DFT results

PBEsol+D3(BJ) run on SiPCl (space group P1), -0.8% uniaxial strain along [001] finished: hole effective mass (harmonic mean over directions) = 0.368 m0
PET-OMAD-S (machine-learned potential) run on Al4AsP3 (space group No. 215) finished: empirical-model Hv = 6.103 GPa, longitudinal sound velocity vl (polycrystalline) = 6.976 km s⁻¹, transverse elastic wave velocity in the polycrystal = 3.854 km s⁻¹, elastic Debye temperature θD = 463.1 K
rVV10 run on Hf3TaSe7Te (space group P3m1), -1.5% uniaxial strain along [0001] finished: average Poisson strain = 0.198 %
PET-OMat-S (machine-learned potential) run on copper chromium disulfide (space group No. 160), +2% equibiaxial strain in (0001) (remark: without LO-TO splitting) finished: highest-frequency Γ mode without LO–TO splitting = 386 cm^-1